Compound, Space group, System, Theory, Remark, Result
Ni7SiAl8, Cmmm, middle pair, PBEsol+DMFT, -, largest persistent d-electron local moment in the paramagnet 0.039 Bohr magnetons; max. instantaneous d moment 0.942 Bohr magnetons
Co4Pt4Ni, "I4/mmm, tetragonal", -, PBEsol+DMFT, -, largest persistent d-electron local moment in the paramagnet 1.136 Bohr magnetons; max. instantaneous d moment 1.744 Bohr magnetons; mass enhancement factor 2.468
Fe2P2O7, C2/m, "(010) surface, 12.0 Å film", PBEsol+DMFT, -, largest persistent d-electron local moment in the paramagnet 3.887 Bohr magnetons; max. instantaneous d moment 3.902 Bohr magnetons
(100) Pd5Ni2 surface, "I4/mmm, tetragonal", 4.0 Å thick layer, GGA-PBEsol, -, electronic DOS in a window of about ±0.2 eV centered on the Fermi energy 1.787 states/eV per atom; spin polarization around the Fermi energy -46.14 %; maximum atom-resolved spin moment 0.948 Bohr magnetons
InGaAl8As8Sb2, "C2, monoclinic", -, PET-OMAD-S (machine-learned potential), -, isotropic shear modulus μ (Hill approximation) 31.96 GPa; E_VRH 81.72 GPa; maximum phonon frequency at Γ (simulation cell) 367.6 cm^-1; mixing enthalpy with respect to Imm2 GaAl4As4Sb and Imm2 InAl4As4Sb 0.954 meV atom⁻¹; Poisson's ratio ν_H in the Hill approximation 0.279; empirical Vickers hardness estimate 4.826 GPa
TiVSi4, C2/m, "(001) surface, 14.2 Å film", HSE, -, electronic DOS in a window of about ±0.2 eV centered on the Fermi energy 0.304 states/eV per atom
FrCrSe2, "R3m, rhombohedral", -, r²SCAN, -, computed largest energy gap near the Fermi level 1.101 eV; computed energy separation between the highest filled and lowest empty states 1.101 eV
TlAsSe3, "P21, monoclinic", -, BEEF-vdW, -, direction-averaged hole mass m_h (harmonic mean) 0.649 m₀
Sn5Si4Ge, "Cm, monoclinic", -, optB88-vdW, doubtful: it includes the strain energy of another functional's geometry, mixing enthalpy with respect to Cm SnGe and Cm SnSi 11.10 meV atom⁻¹
ZnCd3Se4, "P-43m, cubic", -, GGA-PBEsol, -, computed largest energy gap near the Fermi level 0.615 eV; computed energy separation between the highest filled and lowest empty states 0.615 eV
Ta4Al3, "P6/mmm, hexagonal", "hafnium atom occupying a tantalum lattice site (8-fold site), 1 out of 16", MACE-MPA-0 (machine-learned potential), -, substitution energy 0.1 eV
MoPAs, "C2/m, monoclinic", "tellurium atom occupying a phosphorus lattice site, 1 out of 12", r²SCAN, -, substitution energy 1.8 eV
pyrite-type lead(IV) oxide, "Pa-3, cubic", "selenium atom occupying a lead lattice site, 1 out of 8", SevenNet-l3i5 (machine-learned potential), -, substitution energy 1.1 eV
Cs3IrF6, "C2/m, monoclinic", "barium atom occupying a cesium lattice site (6-fold site), 1 out of 9", HSE, "doubtful: a hybrid seldom loses a moment, so this one has probably kept a false state from its start", computed largest energy gap near the Fermi level 2.095 eV; computed energy separation between the highest filled and lowest empty states 0.000 eV; net spin magnetisation per cell 0.000 Bohr magnetons; maximum atom-resolved spin moment 0.000 Bohr magnetons
Al3GaBP5, "Cm, monoclinic", -, r²SCAN, -, electron band mass 0.35 m₀
Ag4Al5, C2/m, -, revTPSS, -, electronic DOS in a window of about ±0.4 eV centered on the Fermi energy 0.335 states/eV per atom
Ti3VSi2Ge2, "Pmmm, orthorhombic", "neutral vanadium-on-titanium antisite defect (site 2 of 3), 32-atom supercell, elemental reference states", r2SCAN+D3(BJ), -, formation energy 0.7 eV
TaMo, "I4/mmm, tetragonal", "zirconium atom occupying a tantalum lattice site (8-fold site), 1 out of 16", r2SCAN+SOC, -, electronic DOS in a window of about ±0.4 eV centered on the Fermi energy 0.685 states/eV per atom
TlGeF2Br, "P21/m, monoclinic", "ultrathin sheet, number of layers: 3", HISS+SOC, doubtful: the cell may not be fully relaxed, computed min. direct gap 3.712 eV
Li4Sn2SO5, "Cm, monoclinic", -, GGA-PBEsol, -, mass density 3.930 g/cc; ⟨d_NN⟩ 1.988 Å; unit cell dimension a 5.754 Å; b-axis lattice constant 10.35 Å; length of lattice vector c 5.355 Å; β (conventional cell) 90.37 deg
Hf3NbAl2C2, P3m1, -, GGA-PBEsol, -, bulk modulus 154 GPa
W4STe7, "P3m1, trigonal", "neutral sulfur-on-tellurium antisite defect (site 1 of 7), simulation box of 36 atoms", GGA-PBEsol, -, computed energy separation between the highest filled and lowest empty states 0.047 eV
MgIr2Sn2, "Pmmn, orthorhombic", "neutral vacancy on the magnesium sublattice, simulation box of 30 atoms", GGA-PBEsol, -, electronic DOS in a window of about ±0.4 eV centered on the Fermi energy 0.426 states/eV per atom
CdAl4Sb4S, "R3m, rhombohedral", "tellurium atom occupying an antimony lattice site (site 3 of 4), 1 out of 16", r2SCAN+rVV10, -, computed largest energy gap near the Fermi level 0.963 eV; computed energy separation between the highest filled and lowest empty states 0.000 eV